Computed values

compound  space group  case  method  remark  result
layered hexagonal MgMoN2  -  +1.5% equibiaxial strain in (0001)  LDA  -  effective mass of electrons 0.57 m₀
PbFBr  Cmcm  unrelaxed symmetry: Cmcm  WC  doubtful: it includes the strain energy of another functional's geometry  ΔEf -1.6 eV per atom
Rb2MoOCl5  I4mm  +1% biaxial strain in the (110) plane  r²SCAN  doubtful  hole effective mass mh* harmonically averaged over directions 2.349 m₀
W3Se2Te4  P-6m2  -  r2SCAN+rVV10  doubtful: two programs disagree under rev-vdW-DF2  computed bandgap energy 0.5 eV